Calculated properties

## melt-quenched amorphous InGaZnO4 (quench rate 3 K/ps), In atom (neighbours O at 2.05, 2.13, 2.14, 2.17 and 2.41 Å; nearest metal Ga at 3.05 Å; 3.35 Å from the defect) at interstitial H (charge 0; as H on metal; nearest metals Zn at 1.8 Å, Ga at 2.7 Å, Zn at 2.8 Å, Ga at 3.1 Å and Ga at 3.2 Å)
LAK on r2SCAN geometries results
remark: a learned potential made the glass; this form is never the stable one in HSE06
s-like net spin within the atom's PAW radius: -0.001 electrons
p-electron spin moment of the atom within its PAW sphere: -0.001 electrons
d spin density integrated over the atom's PAW sphere: 0.000 electrons